DFT results

Q: What does r²SCAN give for delafossite AgRhO2 (R-3m)?
A: The average Bader volume of Ag is 18.9 Å³, the average Bader volume of Rh is 11.8 Å³ and the average Bader volume of O is 10.1 Å³.

Q: What does r²SCAN give for tetragonal BaAu2GaAl intermetallic (P4/nmm)?
A: The average Bader volume of Ba is 25.2 Å³, the average Bader volume of Au is 30.2 Å³, the average Bader volume of Ga is 18.1 Å³ and the average Bader volume of Al is 10.3 Å³.

Q: What does r²SCAN give for orthorhombic Mg2AgIn2 intermetallic (Amm2)?
A: The average Bader volume of Mg is 8.0 Å³, the average Bader volume of Ag is 27.1 Å³ and the average Bader volume of In is 32.7 Å³.

Q: What does r²SCAN+rVV10 give for triclinic C20H28Cu3N4O16 (P-1)?
A: The average Bader volume of N is 12.7 Å³, the average Bader volume of H is 4.5 Å³, the average Bader volume of Cu is 9.5 Å³, the average Bader volume of C is 8.4 Å³ and the average Bader volume of O is 16.9 Å³.

Task: estimate the r²SCAN result for monoclinic ruthenium germanide (RuGe2) (C2/m).
Answer: average Bader volume of Ru 16.4 Å³ and average Bader volume of Ge 15.1 Å³

Task: estimate the r²SCAN result for monoclinic SrGe3S4 (Pm).
Answer: average Bader volume of Sr 18.1 Å³, average Bader volume of Ge 18.6 Å³ and average Bader volume of S 26.3 Å³

Q: What does r²SCAN+rVV10 give for rhombohedral sodium barium niobium sulfide (NaBa3NbS6) (R-3c)?
A: The average Bader volume of Na is 9.5 Å³, the average Bader volume of Ba is 26.3 Å³, the average Bader volume of Nb is 11.8 Å³ and the average Bader volume of S is 31.2 Å³.

Task: estimate the r²SCAN+rVV10 result for Tl2BaNbCl8 (P2/m).
Answer: average Bader volume of Tl 31.5 Å³, average Bader volume of Ba 28.0 Å³, average Bader volume of Nb 12.3 Å³ and average Bader volume of Cl 31.0 Å³

Task: estimate the r²SCAN+rVV10 result for rhombohedral Sn2AgSe3S (R-3m).
Answer: average Bader volume of Ag 23.0 Å³, average Bader volume of Sn 18.0 Å³, average Bader volume of Se 30.6 Å³ and average Bader volume of S 26.2 Å³

Task: estimate the r²SCAN result for orthorhombic tantalum vanadium silicide (Ta2VSi6) (C222).
Answer: average Bader volume of Ta 13.7 Å³, average Bader volume of V 10.1 Å³ and average Bader volume of Si 14.5 Å³

Task: estimate the r²SCAN result for Pd5Zn6 (Immm).
Answer: average Bader volume of Pd 17.3 Å³ and average Bader volume of Zn 12.5 Å³

Q: What does r²SCAN give for monoclinic AlCu2SeS2 (Cc)?
A: The average Bader volume of Cu is 13.6 Å³, the average Bader volume of Al is 5.8 Å³, the average Bader volume of Se is 31.1 Å³ and the average Bader volume of S is 25.3 Å³.

Task: estimate the r²SCAN result for tetragonal scandium platinum antimonide (Sc5Pt2Sb) (I4/mcm).
Answer: average Bader volume of Sc 13.0 Å³, average Bader volume of Pt 31.2 Å³ and average Bader volume of Sb 39.8 Å³

Task: estimate the r²SCAN result for ScInF4 (C2/c).
Answer: average Bader volume of Sc 8.2 Å³, average Bader volume of In 27.9 Å³ and average Bader volume of F 15.2 Å³

Task: estimate the r²SCAN result for Ag3Ga3Al2 (C2/m).
Answer: average Bader volume of Ag 22.5 Å³, average Bader volume of Ga 19.0 Å³ and average Bader volume of Al 11.5 Å³

Task: estimate the r²SCAN result for Sc3WMn8 (P1).
Answer: average Bader volume of Sc 11.5 Å³, average Bader volume of W 22.9 Å³ and average Bader volume of Mn 16.6 Å³

Q: What does r²SCAN give for cubic CrAsSe (P213)?
A: The average Bader volume of Cr is 11.4 Å³, the average Bader volume of As is 22.4 Å³ and the average Bader volume of Se is 23.7 Å³.

Task: estimate the r²SCAN result for orthorhombic SrAg5Sn7 intermetallic (Imm2).
Answer: average Bader volume of Sr 20.6 Å³, average Bader volume of Ag 20.7 Å³ and average Bader volume of Sn 26.8 Å³

Q: What does r²SCAN give for tetragonal cerium nickel silicide (CeNi9Si4) (I4/mcm)?
A: The average Bader volume of Ce is 18.6 Å³, the average Bader volume of Ni is 11.6 Å³ and the average Bader volume of Si is 11.8 Å³.

Task: estimate the r²SCAN result for cubic cobalt scandium telluride (CoScTe) (F-43m).
Answer: average Bader volume of Co 15.5 Å³, average Bader volume of Sc 11.1 Å³ and average Bader volume of Te 27.9 Å³

Task: estimate the r²SCAN+rVV10 result for rhombohedral Zr5As2Te4 (R-3m).
Answer: average Bader volume of Zr 15.3 Å³, average Bader volume of As 26.1 Å³ and average Bader volume of Te 34.9 Å³

Task: estimate the r²SCAN+U+rVV10 result for triclinic thallium gallium titanium chloride (Tl2GaTiCl6) (P-1).
Answer: average Bader volume of Tl 32.0 Å³, average Bader volume of Ga 21.6 Å³, average Bader volume of Ti 9.5 Å³ and average Bader volume of Cl 29.3 Å³

Task: estimate the r²SCAN+rVV10 result for Nd2BiN (P4/nmm).
Answer: average Bader volume of Nd 20.6 Å³, average Bader volume of Bi 47.0 Å³ and average Bader volume of N 15.3 Å³

Task: estimate the r²SCAN result for cubic Ca2PdAg intermetallic (Fm-3m).
Answer: average Bader volume of Ca 14.3 Å³, average Bader volume of Pd 33.3 Å³ and average Bader volume of Ag 31.0 Å³